First-principles data

Within r²SCAN, zinc platinum tin oxide (Zn2Pt2SnO8) in Pnnm, #58 (no spin) is found to have a formation energy of -1.21 eV/atom.

Within phonons at Γ and the response to a field (r²SCAN), Ag2HgSiTe4 in I-4, #82 (temperature: 600, bands: hse06, carriers: electrons, doping: 19) is found to have a static permittivity, as AMSET was given it of 15.5 and a polar phonon's effective energy of 10 meV.